Computed values

4H-SiC (space group P63mc), interstitial Ti, 4H polytype, charge +2, 2 unpaired electrons, no free-carrier scattering, 1e20 defects/cm³ by r2SCAN + T-matrix and Boltzmann transport (remark: this method missed its lab check on dopants that give free carriers; the defect's scattering is probably a little low; leaves out scattering by the defect's spin or reorientation) -> lattice thermal conductivity at 300 K (perpendicular to c) 227 W/(m K), lattice thermal conductivity at 300 K (along c) 191 W/(m K)